Calculated properties

Calculations on a single Rh atom adsorbed on Ni(111) with RPBE yield a nearest-neighbour distance to Ni at the saddle point for the most facile hop of 2.33 Å, a h_TS of the easiest hop (zero at the clean surface's outermost atom) of 1.84 Å, a q_Bader at the saddle point of the easiest hop of -0.13 e and an abs(m_s) of the adatom from Hirshfeld partitioning, saddle point of the lowest-barrier hop of 1.23 μ_B.

Calculations on the reaction SiH3CH3* → CH3* + SiH3* on Si-terminated C49-TiSi2(021) (axes a < c < b) with optB88-vdW//rev-vdW-DF2 (remark: the same calculation in rev-vdW-DF2 missed its lab check) yield an E_a from the adsorbed reactant of 1.56 eV and an E_TS − E(gas-phase reactant) of 1.21 eV.

With HSE06 hybrid DFT, we obtain for V_O in theta-Al2O3 (C2/m, #12) (charge -1, spin 1/2, on the O site with 3 Al at a mean 1.79 Å, about Cs symmetry, nucleus: Al with 3 O at 1.81 to 1.88 Å and 1 Al at 2.46 Å, 3.04 Å from the atom with the most spin, mean of 2 alike) (remark: the isotropic part lacks core polarization) a smallest-magnitude principal value of the ²⁷Al hyperfine tensor of 137 MHz, an intermediate-magnitude principal component of A(²⁷Al) of 144 MHz and a largest-magnitude principal value of the ²⁷Al hyperfine tensor of 210 MHz.

Calculations on the gas-phase dissociative ionization e⁻ + SnH2F → SnHF + H⁺ + 2 e⁻ with B2GP-PLYP-D3(BJ)//ωB97X-D3(BJ) (remark: not checked against measurements) yield a thermodynamic threshold (T = 0 K) of 14.99 eV.